DD-RSH-CAM predicts that the point defect Sc_Sb in stibnite (Sb2S3) (on the 4c site with 5 S neighbours at a mean 2.70 Å) (remark: less sure for a partly filled d or f shell) has a transition level above valence band (+2/0) of 0.47 eV, a transition level below conduction band (+2/0) of 1.35 eV, a transition level above valence band (0/-2) of 1.45 eV and a transition level below conduction band (0/-2) of 0.37 eV.
HSE06 hybrid DFT predicts that the point defect Na_Si in zircon (ZrSiO4) (remark: the host's gap may be too narrow) has a transition level above valence band (+1/0) of 1.65 eV and a transition level below conduction band (+1/0) of 4.81 eV.
DD-r²SCAN predicts that the Sc_Hf–Sc_Hf center in ferroelectric orthorhombic HfO2 (in its lowest form at each charge) (remark: the pair may not be bound; its two charges lie on unlike sites or axes; not checked against measurements) has a transition level above valence band (0/-2) of 1.61 eV, a pressure coefficient of the transition level's height above the valence band (0/-2) of -4 meV/GPa and a pressure coefficient of the transition level's depth below the conduction band (0/-2) of 15 meV/GPa.
r2SCAN meta-GGA gives the Mn_Ga–As_N center in wurtzite GaN (in its lowest form at each charge) (remark: not checked against measurements) a transition level above valence band (0/-1) of 2.23 eV, a pressure coefficient of the transition level's height above the valence band (0/-1) of 20 meV/GPa and a pressure coefficient of the transition level's depth below the conduction band (0/-1) of 16 meV/GPa.
r²SCAN+rVV10 predicts that a free-standing 2H-MoSe2 monolayer containing C_Se next to V_Se in the opposite Se sublayer (remark: such values missed their lab check) has a transition level above valence band (-1/-2) of 2.16 eV, a transition level below conduction band (-1/-2) of -0.59 eV and a transition level relative to the vacuum level (-1/-2) of -3.42 eV.
HISS predicts that the point defect C_La in A-La2O3 (net spin 0 μB at charge -1 and 1 μB at charge -2, in a metastable form at charge -1) (remark: it has rearranged away from the named sites; one charge is never the lowest (negative U); the same atoms are lower as another defect; this method missed its lab check) has a transition level above valence band (-1/-2) of 4.99 eV and a transition level below conduction band (-1/-2) of 0.90 eV.
r²SCAN with HSE06 band edges gives the point defect Fe_i in cubic Dy2O3 (remark: a lower state may be missing; less sure for a partly filled d or f shell; an unsure finite-size correction; the carriers may be the host's own; a charge may not be stable; the host's gap may be too narrow) a transition level above valence band (+4/+3) of 0.41 eV and a transition level below conduction band (+4/+3) of 5.04 eV.
HSE06 hybrid DFT predicts that the point defect Pb_Ga in luzonite Ga0.75Al0.25As [P-43m] (an ordered alloy) (remark: spin-orbit coupling matters here, and is left out; this method missed its lab check) has a transition level above valence band (+1/0) of 1.35 eV and a transition level below conduction band (+1/0) of 0.32 eV.
DD-r²SCAN predicts that the Sb_Ge–P_Ge center in diamond-cubic Ge (in its lowest form at each charge) (remark: the pair may not be bound) has a transition level above valence band (+2/0) of 0.32 eV, a pressure coefficient of the transition level's height above the valence band (+2/0) of -6 meV/GPa and a pressure coefficient of the transition level's depth below the conduction band (+2/0) of 54 meV/GPa.
r²SCAN with HSE06 band edges gives the point defect Cr_i in ordered Mg0.25Zn0.75Se [P-43m] (an ordered alloy) (remark: a lower state may be missing; less sure for a partly filled d or f shell; the host's gap may be too narrow) a transition level above valence band (+2/+1) of 0.79 eV and a transition level below conduction band (+2/+1) of 1.85 eV.
r²SCAN with HSE06 band edges predicts that the point defect Pd_i in ordered Hf0.5Zr0.5O2 [P2_1] (an ordered alloy) (remark: a lower state may be missing; less sure for a partly filled d or f shell; the host's gap may be too narrow) has a transition level above valence band (+2/+1) of 2.53 eV, a transition level below conduction band (+2/+1) of 3.18 eV, a transition level above valence band (+1/0) of 2.78 eV, a transition level below conduction band (+1/0) of 2.93 eV, a transition level above valence band (0/-2) of 4.37 eV and a transition level below conduction band (0/-2) of 1.34 eV.
r2SCAN meta-GGA predicts that the point defect Rh_i in α-Al2O3 (in its lowest form at each charge) (remark: not checked against measurements) has a transition level above valence band (+2/+1) of 3.13 eV, a pressure coefficient of the transition level's height above the valence band (+2/+1) of 1 meV/GPa and a pressure coefficient of the transition level's depth below the conduction band (+2/+1) of 49 meV/GPa.
r2SCAN meta-GGA gives the Be_Si–Al_Si center in 4H-SiC [P6_3mc] (in its lowest form at each charge) (remark: the spin is unsure; its two charges lie on unlike sites or axes; not checked against measurements) a transition level above valence band (0/-1) of 0.23 eV, a pressure coefficient of the transition level's height above the valence band (0/-1) of 2 meV/GPa and a pressure coefficient of the transition level's depth below the conduction band (0/-1) of 0 meV/GPa.
G₀W₀@r²SCAN + r²SCAN+rVV10 relaxation energies gives the point defect Ti_Ga in ordered Ga0.5Al0.5Sb [P-4m2] (an ordered alloy) (remark: spin-orbit coupling matters here, and is left out; less sure for a partly filled d or f shell; not converged with the cell's size; not checked against measurements) a transition level above valence band (+1/0) of 0.52 eV.
r²SCAN with HSE06 band edges predicts that the point defect Na_Ga in ordered Ga0.75Al0.25P [P-43m] (an ordered alloy) (remark: not converged with the cell's size; may be too deep; a charge may not be stable) has a transition level above valence band (+1/0) of 0.07 eV and a transition level below conduction band (+1/0) of 2.21 eV.
r²SCAN with HSE06 band edges gives the point defect Ir_Al in ordered AlSb0.125As0.875 [F-43m] (an ordered alloy, on the 16e site with 3 As + 1 Sb neighbours at a mean 2.49 Å) (remark: spin-orbit coupling matters here, and is left out; less sure for a partly filled d or f shell) a transition level above valence band (+1/0) of 0.78 eV, a transition level below conduction band (+1/0) of 0.88 eV, a transition level above valence band (0/-1) of 1.35 eV and a transition level below conduction band (0/-1) of 0.31 eV.